| formula | case | functional | remark | result |
|---|---|---|---|---|
| F diffusion within the Σ5 symmetric tilt grain boundary with (210) boundary plane and [001] tilt axis in fcc Rh | - | PBEsol | the same calculation in r2SCAN missed its lab check | relative energy of substitutional F, referenced to the most stable F state there 0.02 eV; ΔE(F_i) relative to the most stable F state there 0.00 eV |
| F diffusion along the coincidence interface of Ru(0001) with Ti-terminated TiN(111) | coincidence-site match of 16:13 surface cells, θ = 13.9°, TiN strain 0.3%, 0.3% | RPBE | the same calculation in r2SCAN missed its lab check; an idealized interface | relative energy of substitutional F, referenced to the most stable F state there 0.62 eV; energy of the F–vacancy pair on the Ru lattice sites above the F ground-state configuration there 1.05 eV; ΔE(F_i) relative to the most stable F state there 0.00 eV |